| formula | system | theory | remark | result |
|---|---|---|---|---|
| F⁻-mediated splitting of GeH2(OH)-SnH3 (GeSn model cluster) at its Ge–Sn bond under aqueous conditions | extra explicit H2O: 3, etchant: 1 mol/L, pathway: direct, no adduct | ωB97M-V/SMD//B3LYP-D4 | this method missed its lab check | electronic energy of the first transition state relative to the separated reactants (Ge-F forms, Ge-O forms and Ge-Sn breaks) 50.2 kJ/mol; electronic energy of the second transition state relative to the separated reactants (H transfer) 65.7 kJ/mol |
| the aqueous cleavage of the Ge-O bond of GeF3-OSiH3 (a cluster model of SiGe's oxide) by acid hydrolysis with H3O⁺ | 3 further explicit waters, etchant at 1 mol/L, associative path | ωB97M-V/SMD//B3LYP-D4 | this method missed its lab check; no saddle was found, so a constrained structure stands in for it | electronic energy of the first transition state relative to the separated reactants (Ge-O forms and H transfer) -17.7 kJ/mol |